* SnSiGeC [Pmm2]: r2SCAN meta-GGA (remark: doubtful: it includes the strain energy of another functional's geometry) mixing enthalpy with respect to P$\bar{4}$m2 SnSiGe$_2$ and P$\bar{4}$m2 SnSiC$_2$ 261.9 meV/atom